First-principles data

- the reactant complex of the gas-phase ligand exchange MoO2F2 + AlH(CH3)2 → MoH(O)2F + Al(CH3)2F, singlet: r2SCAN-D4//ωB97X-D3(BJ) (remark: not checked against measurements) enthalpy at 298 K relative to the separated reactants -141.2 kJ/mol
- wurtzite-type ZnO with magnesium substituted on 16.7% of the cation sites, film orientation (0001), +2% biaxial strain, single quasi-random Zn40Mg8O48 supercell, lowest unconstrained path located for switching 48 formula units: r2SCAN+rVV10 (remark: not checked against measurements) switching barrier 54.2 meV per formula unit